DFT results

At the GFN1-xTB (tight binding) level, a two-dimensional crystal of WS₂ (+2% biaxial strain in its plane) shows a computed Eg of 0.0 eV.